α-cristobalite SiO2(101) with 4.9 single silanols per nm², band of the Si-O stretch of O bonded to Hf and Si (mixed with the Hf-O stretch of O bonded to Hf and Si; one mode per cell) at the reacting site before the step O-HfBr3* + NH3 → O-HfBr2(NH2)* + HBr (earlier: HfBr4 binds at O-H and loses Br as HBr), 1.6 nm² cell
functional: PBEsol
remark: not checked against measurements; rough, from few k-points
IR intensity per cell summed over both in-plane directions: 210 km/mol